La3Ag2Al7 in R-3m, Cu substituting for Ag, 1 in 8 by r²SCAN => density of states within about 0.4 eV of the Fermi level 0.378 states/eV per atom
Pd2CuSn in P4/mmm by BLYP => density of states within about 0.4 eV of the Fermi level 0.418 states/eV per atom
Ti3IrPdIn3 in P-6, Mo substitutional on Ti (Mo(Ti)), site fraction 1/9 by vdW-DF2 => density of states within about 0.4 eV of the Fermi level 0.738 states/eV per atom
WIrO6 in Fm-3m, Mo substitutional on W (Mo(W)), site fraction 1/4 by HSE12s (remark: doubtful: the cells may be in different spin or electronic states, so their differences needn't come from the stated change) => density of states within about 0.4 eV of the Fermi level 0.209 states/eV per atom
CaMgRh2Ge2 in C2/m, neutral Ca vacancy, 24-atom cell by r2SCAN-L => density of states within about 0.4 eV of the Fermi level 0.473 states/eV per atom
Ag3Cd2BiO6 in C2/m, H substitutional on O (H(O)) (site 2 of 2), site fraction 1/18 by LDA (remark: doubtful: the average over energy may be far from the value at the Fermi level itself, and can even change the other way) => density of states within about 0.4 eV of the Fermi level 0.153 states/eV per atom
BaPd6Si4 in P-6m2, In substitutional on Si (In(Si)) (8-fold site), site fraction 1/12 by r2SCAN+SOC => density of states within about 0.4 eV of the Fermi level 0.386 states/eV per atom
Mg2YSi2 in P4/mmm, neutral Y vacancy (V(Y)), 30-atom supercell by GGA-PBEsol => density of states within about 0.4 eV of the Fermi level 0.315 states/eV per atom
Ta5Pd in P4/mmm, neutral He interstitial defect (He(i)), 24-atom supercell by GGA-PBEsol => density of states within about 0.4 eV of the Fermi level 0.888 states/eV per atom
Ta3NbP4 in Imm2 by GGA-PBEsol => density of states within about 0.4 eV of the Fermi level 0.228 states/eV per atom
Zr5Ge3 in P63/mcm, Si substitutional on Ge (Si(Ge)), site fraction 1/12 by r2SCAN+D3(BJ)-ATM+SOC => density of states within about 0.4 eV of the Fermi level 0.496 states/eV per atom
cubic perovskite BaNbO3, As substitutional on Nb (As(Nb)), site fraction 1/7 by OFR2 => density of states within about 0.4 eV of the Fermi level 0.213 states/eV per atom
Hf3ZrIr4Sb4 in P-42m by vdW-DF3-opt2 => density of states within about 0.4 eV of the Fermi level 0.349 states/eV per atom, energy of mixing from HfIrSb and ZrIrSb in the P-42m structure 13.89 meV/atom
InSb-IV in Cmcm, Ru substitutional on In (Ru(In)) (site 1 of 2), site fraction 1/12 by WC => density of states within about 0.4 eV of the Fermi level 0.465 states/eV per atom
V3Mo5N8 in P-3m1, neutral Mo vacancy (Vac(Mo)) (site 2 of 3), 32-atom supercell by HSE => density of states within about 0.4 eV of the Fermi level 0.364 states/eV per atom
famatinite Cu3SbS4 in I-42m, Zn substitutional on Cu (Zn(Cu)) (site 2 of 2), site fraction 1/12 by GGA-PBEsol => density of states within about 0.4 eV of the Fermi level 0.344 states/eV per atom
NbPd12Sn3 in P4/mmm, neutral Sn-on-Pd antisite (Sn(Pd)) (site 2 of 5), 32-atom supercell by GGA-PBEsol => density of states within about 0.4 eV of the Fermi level 0.479 states/eV per atom
Co4InSe8 in F-43m, neutral Se vacancy (4-fold site), 26-atom cell by LDA => density of states within about 0.4 eV of the Fermi level 0.729 states/eV per atom
SrRh2Zn2 in Fmmm by HSE => density of states within about 0.4 eV of the Fermi level 0.314 states/eV per atom
Zr3C2O in C2/m by BEEF-vdW => density of states within about 0.4 eV of the Fermi level 0.279 states/eV per atom
MgRuCoSi in F-43m, neutral Ru-on-Co antisite (Ru(Co)), 32-atom supercell by SOGGA => density of states within about 0.4 eV of the Fermi level 0.692 states/eV per atom
Hf4Se7Te in P3m1 by N12 => density of states within about 0.4 eV of the Fermi level 0.201 states/eV per atom
SrPtCuGa2 in P4/nmm by WC => density of states within about 0.4 eV of the Fermi level 0.464 states/eV per atom
Pt4Ni2GeSi2 in Pm, Sb substitutional on Si (Sb(Si)) (site 2 of 2), site fraction 1/8 by v2-sregTM => density of states within about 0.4 eV of the Fermi level 0.257 states/eV per atom
CuMn2Sn2 in Pmma, Al substitutional on Sn (Al(Sn)) (6-fold site), 25% Al doping by AM05 => density of states within about 0.4 eV of the Fermi level 0.738 states/eV per atom, spin polarisation near the Fermi level -24.50 %, net spin moment of the cell 10.2 μB, largest spin moment on one atom 2.907 μB
MgSc3O in Pm-3m, neutral Mg-on-Sc antisite, 40-atom cell by LDA => density of states within about 0.4 eV of the Fermi level 0.727 states/eV per atom
CoSn2 in I4/mcm, Cu substitutional on Co (Cu(Co)), site fraction 1/8 by r²SCAN => density of states within about 0.4 eV of the Fermi level 0.480 states/eV per atom
W4PtCuAl10 in Fmmm, Sn substitutional on Al (Sn(Al)) (next to 6 Al, 1 Cu, 1 Pt and 4 W), site fraction 1/20 by BEEF-vdW => density of states within about 0.4 eV of the Fermi level 0.324 states/eV per atom
ZrMn6GaGe5 in P-6m2 by r²SCAN => density of states within about 0.4 eV of the Fermi level 0.440 states/eV per atom, spin polarisation near the Fermi level -15.43 %, largest spin moment on one atom 2.495 μB
Sc2Ni6B in Fm-3m by r²SCAN (remark: doubtful: the average over energy may be far from the value at the Fermi level itself, and can even change the other way) => density of states within about 0.4 eV of the Fermi level 0.467 states/eV per atom
Sc2Rh5CuB2 in P4/mbm, Ni substitutional on Cu (Ni(Cu)), site fraction 1/4 by MS1 => density of states within about 0.4 eV of the Fermi level 0.499 states/eV per atom
Ru2NiAg in Cmmm, In substituting for Ru, 1 in 18 by HISS (remark: doubtful: the cells may differ in a second way, such as a distortion that only some of them made, so their differences needn't come from the stated change) => density of states within about 0.4 eV of the Fermi level 0.554 states/eV per atom